bond cleavage in CH3CH2I* yielding C2H5* and I* on the (0001) facet of Ru after preadsorption of 1.9 C5H4Et per nm², 1.59 nm² cell
functional: harmonic transition-state theory on rev-vdW-DF2
remark: this method missed its lab check on clean surfaces' barriers; any barrier to entering the layer is left out; further bonds break past the saddle
log10 of the reaction probability per collision from the gas (300 °C, if the layer doesn't block it): 0.0

bond cleavage in HCOOH* yielding HCOO* and H* on the (111) facet of Ir after preadsorption of 1.9 C5H4Et per nm², 1.61 nm² cell
functional: harmonic transition-state theory on r2SCAN+rVV10//rev-vdW-DF2
remark: the same calculation in rev-vdW-DF2 missed its lab check on clean surfaces' barriers; any barrier to entering the layer is left out
log10 of the reaction probability per collision from the gas (300 °C, if the layer doesn't block it): 0.0

dissociation of adsorbed Si2H6 into adsorbed SiH3SiH2 and H on I-precovered Mo(321) (6.3 I atoms per nm²), 1.11 nm² cell
functional: harmonic transition-state theory on rev-vdW-DF2
remark: this method missed its lab check on clean surfaces' barriers; the layer rearranges into a higher form than its reference, and a lower one may exist; the saddle is mainly another motion than the bond's breaking
log10 of the reaction probability per collision from the gas (300 °C, if the layer doesn't block it): 0.0

reaction HI* → H* + I* on Rh(111) precovered with 1.3 hfac per nm², 1.57 nm² cell, hfac: hexafluoroacetylacetonate
functional: harmonic transition-state theory on RPBE//rev-vdW-DF2
remark: any barrier to entering the layer is left out; the saddle is mainly another motion than the bond's breaking
log10 of the reaction probability per collision from the gas (300 °C, if the layer doesn't block it): -1.8